DFT results

At the HSE06 on r²SCAN geometries level, an O atom (bonded to 5 Zn at 2.00 to 2.31 Å) in low-density non-crystalline InGaZnO<sub>4</sub> (mass density 5.53 g/cm³) (quenched, defect-free, sample ID 4) (remark: such values missed their lab check; a learned potential made the glass) shows a quadrupole coupling C_Q of ¹⁷O of 2.87 MHz.